First-principles data

## Be (space group P63/mmc), (11-20) surface, 13.6 Å film
DFT (PBEsol) results
electronic density of states near the Fermi level (within about 0.2 eV): 0.083 states/eV per atom

## monoclinic Ti₂GeSi₃ (space group C2), (100) face, 8.4 Å film
DFT (PBEsol) results
electronic density of states near the Fermi level (within about 0.2 eV): 0.485 states/eV per atom

## hexagonal Rb₃Bi (space group P6₃/mmc), (0001) face, 17.4 Å film
optB86b-vdW results
electronic density of states near the Fermi level (within about 0.2 eV): 0.146 states/eV per atom

## monoclinic HfSnSe₂Te₂ (space group Pm), nanosheet, 1 layer
DFT-LDA results
electronic density of states near the Fermi level (within about 0.2 eV): 0.244 states/eV per atom

## B2 NiAl (space group Pm3̄m), (110) face, 12.3 Å film
DFT (PBEsol) results
electronic density of states near the Fermi level (within about 0.2 eV): 0.494 states/eV per atom

## cubic NiSi₂ (space group Fm3̄m), (111) face, 9.4 Å film
DFT-LDA results
electronic density of states near the Fermi level (within about 0.2 eV): 0.357 states/eV per atom

## monoclinic Al₃NPSb (space group Cm)
r2SCAN meta-GGA results
electronic density of states near the Fermi level (within about 0.2 eV): 0.131 states/eV per atom

## orthorhombic ZrSi₂ (space group Cmcm), (110) face, 3.6 Å film
r2SCAN meta-GGA results
remark: doubtful
electronic density of states near the Fermi level (within about 0.2 eV): 0.590 states/eV per atom

## tetragonal WGe₂ (space group I4/mmm), (100) face, 11.6 Å film
DFT (PBE) results
electronic density of states near the Fermi level (within about 0.2 eV): 0.505 states/eV per atom

## tetragonal HfCoNiSi₂ (space group I4̄m2), (100) face, 3.7 Å film
r2SCAN meta-GGA results
electronic density of states near the Fermi level (within about 0.2 eV): 0.543 states/eV per atom

## eta-Hf₃N₂ (space group R3̄m), (112̄0) face, 6.4 Å film
rev-vdW-DF2 results
electronic density of states near the Fermi level (within about 0.2 eV): 0.704 states/eV per atom

## CsCl-type GdCd (space group Pm3̄m), (110) face, 21.0 Å film
r2SCAN meta-GGA results
remark: doubtful
electronic density of states near the Fermi level (within about 0.2 eV): 0.650 states/eV per atom
spin polarization near EF: 0.93 %

## CoAl₅, thin (001)-oriented layer, about 13 Å thick ({111} on the underlying cubic axes)
r2SCAN meta-GGA results
electronic density of states near the Fermi level (within about 0.2 eV): 0.504 states/eV per atom

## rhombohedral TaCo₃ (space group R3̄m), (0001) face, 16.4 Å film
r2SCAN meta-GGA results
electronic density of states near the Fermi level (within about 0.2 eV): 0.548 states/eV per atom
spin polarization near EF: -75.47 %
maximum atom-resolved spin moment: 1.352 Bohr magnetons

## rhombohedral Sr₂N (space group R3̄m)
DFT (PBE) results
electronic density of states near the Fermi level (within about 0.2 eV): 0.321 states/eV per atom
⟨vF⟩: 4.655 10⁵ m/s

## 1T-PtTe₂, (112̄0) face, 8.1 Å film
DFT (PBE) results
remark: doubtful
electronic density of states near the Fermi level (within about 0.2 eV): 0.682 states/eV per atom

## W3Mo4 (space group C2/m), (110) surface, 12.9 Å film
r2SCAN meta-GGA results
electronic density of states near the Fermi level (within about 0.2 eV): 0.658 states/eV per atom

## hexagonal Pt₂Si₃ (space group P6₃/mmc), (0001) face, 12.1 Å film
DFT-LDA results
electronic density of states near the Fermi level (within about 0.2 eV): 0.305 states/eV per atom

## C54 TiSi2 (space group Fddd), (100) surface, 3.6 Å film
r2SCAN meta-GGA results
electronic density of states near the Fermi level (within about 0.2 eV): 0.561 states/eV per atom

## rhombohedral PdNiSi₄ (space group R3̄m), (112̄0) face, 3.9 Å film
DFT (PBEsol) results
electronic density of states near the Fermi level (within about 0.2 eV): 0.370 states/eV per atom

## orthorhombic NiSi (space group Pmmn), (110) face, 11.0 Å film
r2SCAN meta-GGA results
electronic density of states near the Fermi level (within about 0.2 eV): 0.211 states/eV per atom

## orthorhombic ZrTiN₂ (space group Pmmn), (010) face, 6.7 Å film
DFT (PBE) results
electronic density of states near the Fermi level (within about 0.2 eV): 0.392 states/eV per atom

## PtAu5 (space group C2/m)
DFT (PBE) results
electronic density of states near the Fermi level (within about 0.2 eV): 0.343 states/eV per atom

## orthorhombic Na₂CuO₂ (space group Immm), (010) face, 9.1 Å film
RPBE results
electronic density of states near the Fermi level (within about 0.2 eV): 0.675 states/eV per atom
maximum atom-resolved spin moment: 0.000 Bohr magnetons

## trigonal NiTeSe (space group P3m1), (112̄0) face, 5.5 Å film
DFT (PBEsol) results
electronic density of states near the Fermi level (within about 0.2 eV): 0.696 states/eV per atom

## MnP-type PtSi
RPBE results
electronic density of states near the Fermi level (within about 0.2 eV): 0.235 states/eV per atom

## tetragonal RuRhAl₂ (space group P4/mmm), (110) face, 10.5 Å film
BLYP results
remark: doubtful
electronic density of states near the Fermi level (within about 0.2 eV): 0.577 states/eV per atom

## TaW, thin (100)-oriented layer, about 10 Å thick, with Ti for the outermost Ta
RPBE results
electronic density of states near the Fermi level (within about 0.2 eV): 1.218 states/eV per atom

## monoclinic Ru₂Rh (space group C2/c), (001) face, 10.6 Å film
LDA (VWN) results
electronic density of states near the Fermi level (within about 0.2 eV): 1.186 states/eV per atom

## orthorhombic TiSe (space group Pnma), (001) face, 6.2 Å film
DFT (PBEsol) results
electronic density of states near the Fermi level (within about 0.2 eV): 0.963 states/eV per atom

## hexagonal NbSe₂ (space group P6₃/mmc), nanosheet, 5 layers
DFT (PBE) results
electronic density of states near the Fermi level (within about 0.2 eV): 0.868 states/eV per atom

## tetrataenite (NiFe)
DFT (PBE) results
electronic density of states near the Fermi level (within about 0.2 eV): 0.593 states/eV per atom
⟨vF⟩: 4.934 10⁵ m/s
spin polarization near EF: -40.41 %
maximum atom-resolved spin moment: 2.628 Bohr magnetons
experiment: Fe0.5Ni0.5 (alloy, Fm-3m): ordered moment 2.6 μB (for Fe, neutron diffraction and magnetometry)